{"compound": "Mg4Ag3Sn", "space_group": "R-3m", "method": "r2SCAN", "shear modulus [GPa]": 18.5, "Young's modulus [GPa]": 50.5, "Poisson ratio": 0.36, "density [g/cm³]": 5.79, "hydrostatic bulk modulus [GPa]": 61.6, "universal anisotropy index": 7.7}
{"compound": "Ni6RhZn", "space_group": "P4/mmm", "method": "r2SCAN", "resistivity times mean free path along worst axis [×10⁻¹⁶ Ω m²]": 11.1, "spin polarisation of current [%]": 55}